DFT results

HfCu2 in P6/mmm, (10-11) surface, 6.7 Å film by HLE17 => work function 4.3 eV
Ta2W2MoS10 in Cm, sheet, 2 layers by HSE06+D3(BJ) (remark: doubtful) => ionization potential 5.9 eV